[r²SCAN] scandium trialuminide (Pm-3m), Cu3Au-type (L1_2) structure, compressive loading along [111], other stress components fully relaxed: interatomic distance of the Al-Al neighbours stretched most by the load at 10% strain in compression = 2.958 Å, interatomic distance of the Al-Al neighbours stretched most by the load at 12% strain in compression = 2.979 Å